First-principles data

Compound; System; Theory; Remark; Result
interstitial O near the interface of HfO2/SiO2 on Si(001); 0.1 Å into the amorphous SiO2 from interface 2, the first interface of SiO2 with HfO2, bonded to 1 Hf + 1 O + 1 Si at charge 0, bonded to 1 Hf + 1 Si at charge -2; r2SCAN; "one site in one model; the defect moves or rebonds away from this site; its depth differs with its charge; the same calculation in HSE06 missed its lab check"; effective correlation energy U (negative for negative-U behavior), charge state -1 -1.74 eV
gallium vacancy in the vicinity of the interface between a pseudomorphic Al0.5Ga0.5N layer and GaN(0001); 1.6 Å into the GaN from interface 2, the N face, (000-1), of GaN against Al0.5Ga0.5N, at a site bonded to 4 N; HISS; "one site in one model; the defect moves or rebonds away from this site; not converged with the cell's size; the same calculation in HSE06 missed its lab check"; effective correlation energy U (negative for negative-U behavior), charge state +3 0.89 eV
a Ga vacancy near the interface of HfO2 on GaN(0001); 1.6 Å into the GaN from interface 2, the N face, (000-1), of GaN against HfO2, at a site bonded to 4 N; HSE06; "one site in one model; includes a wider rearrangement of the stack; not converged with the cell's size; this method missed its lab check"; "effective correlation energy U (negative for negative-U behavior), charge state +2 0.53 eV; effective correlation energy U (negative for negative-U behavior), charge state +1 0.46 eV; effective correlation energy U (negative for negative-U behavior), charge state 0 0.47 eV; effective correlation energy U (negative for negative-U behavior), charge state -1 1.06 eV; effective correlation energy U (negative for negative-U behavior), charge state -2 -1.88 eV"
oxygen vacancy (V_O) in the vicinity of the GeO2/Ge(001) interface; 2.7 Å into the amorphous GeO2 from interface 1, at a site bonded to 2 Ge; HISS; "one site in one model; includes a wider rearrangement of the stack; the carrier is trapped on other atoms nearby; its rebonding leaves an atom further out short of a bond; not converged with the cell's size; a charge may be bound only by the small cell; the same calculation in HSE06 missed its lab check"; effective correlation energy U (negative for negative-U behavior), charge state -1 -0.74 eV
interstitial F near the interface of amorphous HfO2 on amorphous InGaZn4O7; 4.6 Å into the amorphous HfO2 from interface 1, bonded to 2 Hf at charge +1, bonded to 3 Hf at charge -1; HISS; "one site in one model; includes a wider rearrangement of the stack; involves a charge at which the stack's own anions bond to each other; its depth differs with its charge; the same calculation in HSE06 missed its lab check"; effective correlation energy U (negative for negative-U behavior), charge state 0 -0.36 eV
N on O's site near the interface of Al2O3 on GaN(0001); 1.1 Å into the amorphous Al2O3 from interface 2, the N face, (000-1), of GaN against Al2O3, at a site bonded to 3 Al; HSE06; "one site in one model; this method missed its lab check"; effective correlation energy U (negative for negative-U behavior), charge state 0 1.30 eV
extra carbon atom in an interstitial position near the Al2O3/SiC(0001) boundary (4H polytype); 4.4 Å into the amorphous Al2O3 from interface 2, the C face, (000-1), of 4H-SiC against Al2O3, bonded to 1 Al + 2 O at charge +2, bonded to 3 Al + 1 O at charge -2; TASK; "one site in one model; includes a wider rearrangement of the stack; the defect moves or rebonds away from this site; the same calculation in HSE06 missed its lab check"; effective correlation energy U (negative for negative-U behavior), charge state -1 0.69 eV
N vacancy near the interface of SiO2 on Si3N4 (model 2); 2.2 Å into the amorphous Si3N4 from interface 2, at a site bonded to 3 Si; HSE06; "one site in one model; the defect moves or rebonds away from this site; this method missed its lab check"; effective correlation energy U (negative for negative-U behavior), charge state -2 -0.52 eV